Simulation summary

Calculations on monoclinic germanium arsenide with r2SCAN+rVV10 yield a single-axis rms displacement u_rms (Ge, 298 K) of 0.105 Å and a single-axis rms displacement u_rms (As, 298 K) of 0.107 Å.
Calculations on MgBeTe2 (I-42d) with r2SCAN+rVV10 yield a single-axis rms displacement u_rms (Mg, 298 K) of 0.122 Å, a single-axis rms displacement u_rms (Be, 298 K) of 0.115 Å and a single-axis rms displacement u_rms (Te, 298 K) of 0.103 Å.
Calculations on Na₅PaS₅ (C2/m, #12) with r2SCAN meta-GGA yield a single-axis rms displacement u_rms (Na, 298 K) of 0.140 Å, a single-axis rms displacement u_rms (Pa, 298 K) of 0.085 Å and a single-axis rms displacement u_rms (S, 298 K) of 0.110 Å.
Calculations on BaPtGe (P213) with r2SCAN meta-GGA yield a single-axis rms displacement u_rms (Ba, 298 K) of 0.105 Å, a single-axis rms displacement u_rms (Pt, 298 K) of 0.094 Å and a single-axis rms displacement u_rms (Ge, 298 K) of 0.097 Å.
Calculations on Cd₂SnGeP₄ (I4̄, #82) with r2SCAN meta-GGA yield a single-axis rms displacement u_rms (Cd, 298 K) of 0.115 Å, a single-axis rms displacement u_rms (Sn, 298 K) of 0.092 Å, a single-axis rms displacement u_rms (Ge, 298 K) of 0.088 Å and a single-axis rms displacement u_rms (P, 298 K) of 0.094 Å.
With r2SCAN meta-GGA, we obtain for AgCu₂SbS₄ (I4̄2m, #121) a single-axis rms displacement u_rms (Ag, 298 K) of 0.163 Å, a single-axis rms displacement u_rms (Cu, 298 K) of 0.143 Å, a single-axis rms displacement u_rms (Sb, 298 K) of 0.097 Å and a single-axis rms displacement u_rms (S, 298 K) of 0.113 Å.
Calculations on monoclinic LaTaO4 (P21/c) with r2SCAN meta-GGA yield a single-axis rms displacement u_rms (La, 298 K) of 0.075 Å, a single-axis rms displacement u_rms (Ta, 298 K) of 0.065 Å and a single-axis rms displacement u_rms (O, 298 K) of 0.084 Å.
Calculations on LiZnAsO₄·H₂O (Pna2₁, #33) with r2SCAN meta-GGA yield a single-axis rms displacement u_rms (Li, 298 K) of 0.127 Å, a single-axis rms displacement u_rms (Zn, 298 K) of 0.107 Å, a single-axis rms displacement u_rms (H, 298 K) of 0.284 Å, a single-axis rms displacement u_rms (As, 298 K) of 0.093 Å and a single-axis rms displacement u_rms (O, 298 K) of 0.141 Å.